r2SCAN+SOC run on GaSc2N3 [P3m1] finished: formation energy from the elements = -1.39 eV per atom
PET-MAD-S 1.6 (machine-learned potential) run on RbLi2F3 [I4/mmm] finished: formation energy from the elements = -3.08 eV per atom